Calculated properties

r2SCAN+U run on Y2UPuO8 [Pmmm] finished: n(Pu 6d) per atom summed over filled states = 1.3, band center ε_6d − E_VBM of occupied Pu states = -3.56 eV, n(Pu 5f) per atom summed over filled states = 4.7, band center ε_5f − E_VBM of occupied Pu states = -1.25 eV, n(O 2p) per atom summed over filled states = 4.7, band center ε_2p − E_VBM of occupied O states = -2.72 eV
DFT (r2SCAN) run on YMg2 [Fd-3m] finished: n(Y 4d) per atom summed over filled states = 2.4, band center ε_4d − EF of occupied Y states = -1.16 eV
DFT (r2SCAN) run on Sc10Ge4N3 [I4/mmm] finished: n(N 2p) per atom summed over filled states = 4.2, band center ε_2p − EF of occupied N states = -4.90 eV
DFT (r2SCAN) run on LaPdPtAl [P-6m2] finished: n(Pt 5d) per atom summed over filled states = 9.0, band center ε_5d − EF of occupied Pt states = -3.66 eV, n(Al 3p) per atom summed over filled states = 2.1, band center ε_3p − EF of occupied Al states = -3.24 eV
DFT (r2SCAN) run on CrMnFe2 [P4mm] finished: n(Cr 3d) per atom summed over filled states = 5.1, band center ε_3d − EF of occupied Cr states = -2.75 eV, n(Mn 3d) per atom summed over filled states = 5.7, band center ε_3d − EF of occupied Mn states = -2.49 eV, n(Fe 3d) per atom summed over filled states = 6.8, band center ε_3d − EF of occupied Fe states = -2.56 eV
DFT (r2SCAN) run on La2Ag3ZnIn4 [P-4m2] finished: n(Zn 3d) per atom summed over filled states = 10, band center ε_3d − EF of occupied Zn states = -7.38 eV, n(In 5s) per atom summed over filled states = 1.3, band center ε_5s − EF of occupied In states = -5.68 eV, n(In 5p) per atom summed over filled states = 2.5, band center ε_5p − EF of occupied In states = -2.29 eV
DFT (r2SCAN) run on Na3Pu3VS8 [R-3m] finished: n(Pu 6d) per atom summed over filled states = 2.1, n(Pu 5f) per atom summed over filled states = 5.3, band center ε_5f − EF of occupied Pu states = -1.29 eV, n(V 3d) per atom summed over filled states = 3.5, band center ε_3d − EF of occupied V states = -2.05 eV, n(S 3p) per atom summed over filled states = 4.7
DFT (r2SCAN) run on NiSbF [Pmn21] finished: n(F 2p) per atom summed over filled states = 5.7, band center ε_2p − EF of occupied F states = -5.81 eV
r2SCAN+rVV10 run on C5H9Cl5MoNO2 [P21] finished: n(C 2p) per atom summed over filled states = 2.7, band center ε_2p − E_VBM of occupied C states = -5.70 eV, n(O 2p) per atom summed over filled states = 4.4, band center ε_2p − E_VBM of occupied O states = -4.78 eV, n(Cl 3p) per atom summed over filled states = 5.4, band center ε_3p − E_VBM of occupied Cl states = -2.78 eV
r2SCAN+rVV10 run on Ba3GeAs [P21/m] finished: n(Ba 5p) per atom summed over filled states = 6.0, band center ε_5p − EF of occupied Ba states = -14.23 eV, n(Ge 4s) per atom summed over filled states = 1.7, band center ε_4s − EF of occupied Ge states = -7.84 eV, n(Ge 4p) per atom summed over filled states = 3.6, band center ε_4p − EF of occupied Ge states = -1.75 eV
r2SCAN+U run on RbPb2NpCl8 [P2/m] finished: n(Np 5f) per atom summed over filled states = 4.2, band center ε_5f − E_VBM of occupied Np states = -0.31 eV, n(Cl 3p) per atom summed over filled states = 5.5, band center ε_3p − E_VBM of occupied Cl states = -2.97 eV
DFT (r2SCAN) run on Heusler TmAu2In finished: n(In 5p) per atom summed over filled states = 2.5, band center ε_5p − EF of occupied In states = -3.31 eV
DFT (r2SCAN) run on Ag2Zn4Al [R-3m] finished: n(Ag 4d) per atom summed over filled states = 9.9, band center ε_4d − EF of occupied Ag states = -5.29 eV, n(Zn 3d) per atom summed over filled states = 10, band center ε_3d − EF of occupied Zn states = -7.84 eV, n(Al 3p) per atom summed over filled states = 2.7, band center ε_3p − EF of occupied Al states = -4.60 eV
DFT (r2SCAN) run on MgIrB [P-6m2] finished: n(Ir 5d) per atom summed over filled states = 8.1, band center ε_5d − EF of occupied Ir states = -3.86 eV, n(B 2p) per atom summed over filled states = 2.7, band center ε_2p − EF of occupied B states = -4.72 eV
DFT (r2SCAN) run on RhSi2O(PO4)3 [P321] finished: n(Rh 4d) per atom summed over filled states = 7.2, band center ε_4d − E_VBM of occupied Rh states = -1.89 eV, n(Si 3p) per atom summed over filled states = 0.9, band center ε_3p − E_VBM of occupied Si states = -7.86 eV, n(P 3p) per atom summed over filled states = 1.0, band center ε_3p − E_VBM of occupied P states = -7.14 eV
DFT (r2SCAN) run on Sr2ZnF6 [P21/c] finished: n(Zn 3d) per atom summed over filled states = 10, band center ε_3d − E_VBM of occupied Zn states = -2.89 eV, n(F 2p) per atom summed over filled states = 5.8, band center ε_2p − E_VBM of occupied F states = -2.12 eV
DFT (r2SCAN) run on La4Al2S [C2/m] finished: n(S 3p) per atom summed over filled states = 4.4, band center ε_3p − EF of occupied S states = -4.37 eV
DFT (r2SCAN) run on La2Ir3PtAs4 [P-4m2] finished: n(La 5d) per atom summed over filled states = 2.2, band center ε_5d − EF of occupied La states = -2.95 eV, n(La 4f) per atom summed over filled states = 0.2, band center ε_4f − EF of occupied La states = -1.95 eV, n(Ir 5d) per atom summed over filled states = 7.9, band center ε_5d − EF of occupied Ir states = -3.14 eV
r2SCAN+rVV10 run on RbKTlCl3 [P21/m] finished: n(Rb 4p) per atom summed over filled states = 6.0, band center ε_4p − E_VBM of occupied Rb states = -9.09 eV, n(K 3p) per atom summed over filled states = 6.0, band center ε_3p − E_VBM of occupied K states = -11.87 eV, n(Tl 6s) per atom summed over filled states = 1.9, band center ε_6s − E_VBM of occupied Tl states = -3.24 eV
r2SCAN+rVV10 run on FrGa3Cl8 [C2/m] finished: n(Ga 4s) per atom summed over filled states = 1.2, band center ε_4s − E_VBM of occupied Ga states = -4.57 eV, n(Ga 4p) per atom summed over filled states = 1.2, n(Cl 3p) per atom summed over filled states = 5.4, band center ε_3p − E_VBM of occupied Cl states = -1.93 eV
DFT (r2SCAN) run on TaNb2Ga [P4/mmm] finished: n(Ga 4p) per atom summed over filled states = 2.3, band center ε_4p − EF of occupied Ga states = -2.80 eV
r2SCAN+U run on columbite-type MnTa2O6 finished: n(Mn 3d) per atom summed over filled states = 5.1, band center ε_3d − E_VBM of occupied Mn states = -2.14 eV, n(Ta 5d) per atom summed over filled states = 2.3, band center ε_5d − E_VBM of occupied Ta states = -5.12 eV, n(O 2p) per atom summed over filled states = 5.0, band center ε_2p − E_VBM of occupied O states = -3.78 eV
DFT (r2SCAN) run on TlAg4F7 [P-1] finished: n(F 2p) per atom summed over filled states = 5.7, band center ε_2p − E_VBM of occupied F states = -3.92 eV
DFT (r2SCAN) run on GdRhSi3 [I4mm] finished: n(Si 3p) per atom summed over filled states = 2.7, band center ε_3p − EF of occupied Si states = -4.23 eV
r2SCAN+rVV10 run on ErSI [Pmmn] finished: n(Er 5d) per atom summed over filled states = 1.8, n(S 3p) per atom summed over filled states = 4.7, band center ε_3p − E_VBM of occupied S states = -2.02 eV, n(I 5p) per atom summed over filled states = 5.3, band center ε_5p − E_VBM of occupied I states = -1.25 eV
r2SCAN+rVV10 run on Ba2AgAuBi2 [P-6m2] finished: n(Bi 6s) per atom summed over filled states = 1.8, band center ε_6s − EF of occupied Bi states = -11.10 eV, n(Bi 6p) per atom summed over filled states = 4.5, band center ε_6p − EF of occupied Bi states = -2.37 eV
DFT (r2SCAN) run on La2NiAg [P4/mmm] finished: n(Ag 4d) per atom summed over filled states = 9.7, band center ε_4d − EF of occupied Ag states = -5.07 eV
r2SCAN+rVV10 run on Y8Pt3PTe4 [R-3m] finished: n(Y 4d) per atom summed over filled states = 2.0, band center ε_4d − EF of occupied Y states = -2.95 eV, n(Pt 5d) per atom summed over filled states = 9.0, band center ε_5d − EF of occupied Pt states = -3.74 eV, n(P 3p) per atom summed over filled states = 4.1, band center ε_3p − EF of occupied P states = -3.02 eV
r2SCAN+rVV10 run on BaGdAgSe3 [Cmcm] finished: n(Ag 4d) per atom summed over filled states = 9.8, band center ε_4d − E_VBM of occupied Ag states = -3.95 eV, n(Ba 5p) per atom summed over filled states = 6.0, band center ε_5p − E_VBM of occupied Ba states = -12.84 eV, n(Gd 5d) per atom summed over filled states = 1.9, n(Gd 4f) per atom summed over filled states = 7.1
r2SCAN+rVV10 run on K3Cu3Ta2Se8 [C2/c] finished: n(K 3p) per atom summed over filled states = 6.0, band center ε_3p − E_VBM of occupied K states = -13.83 eV, n(Cu 3d) per atom summed over filled states = 9.7, band center ε_3d − E_VBM of occupied Cu states = -2.01 eV, n(Ta 5d) per atom summed over filled states = 3.9, n(Se 4p) per atom summed over filled states = 4.7
r2SCAN+rVV10 run on Ba2SmInTe5 [Cmc21] finished: n(Ba 5p) per atom summed over filled states = 6.0, band center ε_5p − E_VBM of occupied Ba states = -12.96 eV, n(Sm 5d) per atom summed over filled states = 1.9, n(In 5s) per atom summed over filled states = 1.1, band center ε_5s − E_VBM of occupied In states = -5.97 eV, n(In 5p) per atom summed over filled states = 1.8
DFT (r2SCAN) run on PrCdAsO [P4/nmm] finished: n(As 4p) per atom summed over filled states = 4.4, band center ε_4p − E_VBM of occupied As states = -2.26 eV, n(O 2p) per atom summed over filled states = 4.8, band center ε_2p − E_VBM of occupied O states = -3.75 eV